DFT results

1. Fe2Pd5 in I4/mmm: r²SCAN mass per unit volume 10.71 g cm⁻³, energy above the lowest-energy combination of other phases 12 meV atom⁻¹, atomisation energy per atom 4.41 eV atom⁻¹, total density of states (TDOS) at EF 0.58 per eV per atom
2. Pt3Ge in I4/mcm: r²SCAN mass per unit volume 17.88 g cm⁻³, energy above the lowest-energy combination of other phases 13 meV atom⁻¹, atomisation energy per atom 5.54 eV atom⁻¹, total density of states (TDOS) at EF 0.17 per eV per atom
3. zinc blende manganese telluride: r²SCAN mass per unit volume 4.83 g cm⁻³, energy above the lowest-energy combination of other phases 21 meV atom⁻¹, atomisation energy per atom 3.34 eV atom⁻¹; vs experiment: MnTe (P63/mmc): cohesive energy 585 kJ/mol (heats of formation); MnTe (hexagonal, P63/mmc): density 6 g/cm³ (298 K)
4. VW2B4 in Immm: r²SCAN mass per unit volume 11.79 g cm⁻³, energy above the lowest-energy combination of other phases 32 meV atom⁻¹, atomisation energy per atom 7.01 eV atom⁻¹, total density of states (TDOS) at EF 0.31 per eV per atom
5. PtSnSe in P213: vdW-DF3-opt2 mass per unit volume 10.30 g cm⁻³
6. Th4Os2Br3 in P-3m1: vdW-DF-cx mass per unit volume 9.71 g cm⁻³, energy above the lowest-energy combination of other phases 12 meV atom⁻¹, total density of states (TDOS) at EF 0.57 per eV per atom
7. inverse perovskite La3InO: r²SCAN mass per unit volume 6.91 g cm⁻³, energy above the lowest-energy combination of other phases -64 meV atom⁻¹, atomisation energy per atom 5.00 eV atom⁻¹, total density of states (TDOS) at EF 0.53 per eV per atom
8. copper indium telluride in I-42d: r²SCAN mass per unit volume 5.91 g cm⁻³, energy above the lowest-energy combination of other phases -31 meV atom⁻¹; vs experiment: density 6.1 g/cm³ (chalcopyrite)
9. BaSrCe2O6 in P21/m: r²SCAN mass per unit volume 6.02 g cm⁻³, energy above the lowest-energy combination of other phases 21 meV atom⁻¹, atomisation energy per atom 6.30 eV atom⁻¹
10. Ho2Pt in Pnma: r²SCAN mass per unit volume 11.97 g cm⁻³, energy above the lowest-energy combination of other phases -27 meV atom⁻¹, total density of states (TDOS) at EF 0.86 per eV per atom
11. Mg2ZnTe3 in Cc: r2SCAN+rVV10 mass per unit volume 4.35 g cm⁻³, energy above the lowest-energy combination of other phases 14 meV atom⁻¹, atomisation energy per atom 2.99 eV atom⁻¹
12. Ba2ThSe4 in Pbam: r2SCAN+rVV10 mass per unit volume 5.76 g cm⁻³, energy above the lowest-energy combination of other phases 19 meV atom⁻¹, atomisation energy per atom 5.35 eV atom⁻¹
13. Zr2Ta2C3 in R-3m: r²SCAN mass per unit volume 10.28 g cm⁻³, energy above the lowest-energy combination of other phases 6 meV atom⁻¹, atomisation energy per atom 8.03 eV atom⁻¹, total density of states (TDOS) at EF 0.23 per eV per atom
14. BaYCuTe3 in Cmcm: r2SCAN+rVV10 mass per unit volume 6.01 g cm⁻³, energy above the lowest-energy combination of other phases -33 meV atom⁻¹, atomisation energy per atom 4.50 eV atom⁻¹
15. Mg2SnGeN4 in Pc: r²SCAN mass per unit volume 4.80 g cm⁻³, energy above the lowest-energy combination of other phases 6 meV atom⁻¹, atomisation energy per atom 4.33 eV atom⁻¹
16. monoclinic arsenic tritelluride: r2SCAN+rVV10 mass per unit volume 6.04 g cm⁻³, energy above the lowest-energy combination of other phases -7 meV atom⁻¹, atomisation energy per atom 2.73 eV atom⁻¹; vs experiment: density 6 g/cm³ (300 K), cohesive energy 2.64 eV per atom (heats of formation)
17. rhombohedral BiAlO3 in R3c: r²SCAN mass per unit volume 8.47 g cm⁻³, energy above the lowest-energy combination of other phases 53 meV atom⁻¹, atomisation energy per atom 5.14 eV atom⁻¹; vs experiment: density 8.201 g/cm³ (perovskite, from unit-cell volume)
18. TiPdSi in Pnma: r²SCAN mass per unit volume 6.87 g cm⁻³, energy above the lowest-energy combination of other phases -92 meV atom⁻¹, atomisation energy per atom 5.35 eV atom⁻¹, total density of states (TDOS) at EF 0.13 per eV per atom
19. KSbS2 in C2/c: r2SCAN+rVV10 mass per unit volume 3.26 g cm⁻³, energy above the lowest-energy combination of other phases -24 meV atom⁻¹, atomisation energy per atom 3.34 eV atom⁻¹; vs experiment: density 3.19 g/cm³ (direct density measurement)
20. RhPd2Be3 in P-3m1: r²SCAN mass per unit volume 8.73 g cm⁻³, energy above the lowest-energy combination of other phases 0 meV atom⁻¹, atomisation energy per atom 4.83 eV atom⁻¹, total density of states (TDOS) at EF 0.11 per eV per atom
21. barium zincate in P3121: r²SCAN mass per unit volume 5.80 g cm⁻³, energy above the lowest-energy combination of other phases -11 meV atom⁻¹, atomisation energy per atom 4.56 eV atom⁻¹
22. NaNbS2 in P63/mmc: r2SCAN+rVV10 mass per unit volume 4.23 g cm⁻³, energy above the lowest-energy combination of other phases -61 meV atom⁻¹, atomisation energy per atom 4.96 eV atom⁻¹
23. pyrite-type rhodium ditelluride: r²SCAN mass per unit volume 8.66 g cm⁻³, energy above the lowest-energy combination of other phases 37 meV atom⁻¹, atomisation energy per atom 3.76 eV atom⁻¹, total density of states (TDOS) at EF 0.66 per eV per atom; vs experiment: density 8.89 g/cm³ (pyrite, polycrystal, X-ray density from lattice parameter)
24. CdZnTe2 in P-4m2: r2SCAN+rVV10 mass per unit volume 5.76 g cm⁻³, energy above the lowest-energy combination of other phases 12 meV atom⁻¹, atomisation energy per atom 2.52 eV atom⁻¹
25. ZrVC2 in R-3m: r²SCAN mass per unit volume 6.34 g cm⁻³, energy above the lowest-energy combination of other phases 147 meV atom⁻¹, atomisation energy per atom 7.05 eV atom⁻¹, total density of states (TDOS) at EF 0.43 per eV per atom
26. cesium zirconate in Cmcm: r²SCAN mass per unit volume 5.15 g cm⁻³, energy above the lowest-energy combination of other phases -70 meV atom⁻¹, atomisation energy per atom 5.26 eV atom⁻¹; vs experiment: density 5.2 g/cm³ (orthorhombic, theoretical (X-ray) density)
27. lithium scandate in I41/amd: r²SCAN mass per unit volume 3.44 g cm⁻³, energy above the lowest-energy combination of other phases -68 meV atom⁻¹, atomisation energy per atom 6.06 eV atom⁻¹
28. MgCd3S4 in P-43m: r2SCAN+rVV10 mass per unit volume 4.17 g cm⁻³, energy above the lowest-energy combination of other phases 17 meV atom⁻¹, atomisation energy per atom 3.26 eV atom⁻¹
29. YRhSn in P-62m: r²SCAN mass per unit volume 8.21 g cm⁻³, energy above the lowest-energy combination of other phases -52 meV atom⁻¹, atomisation energy per atom 5.23 eV atom⁻¹, total density of states (TDOS) at EF 0.59 per eV per atom
30. Sc2SnTe4 in Pnma: r²SCAN mass per unit volume 5.54 g cm⁻³, energy above the lowest-energy combination of other phases 39 meV atom⁻¹, atomisation energy per atom 3.98 eV atom⁻¹
31. RbNaCoO3 in C2/c: r2SCAN+U mass per unit volume 4.24 g cm⁻³, energy above the lowest-energy combination of other phases 47 meV atom⁻¹
32. Ti2VMo2 in R-3m: r2SCAN+rVV10 mass per unit volume 7.36 g cm⁻³, energy above the lowest-energy combination of other phases 40 meV atom⁻¹, atomisation energy per atom 5.42 eV atom⁻¹, total density of states (TDOS) at EF 1.10 per eV per atom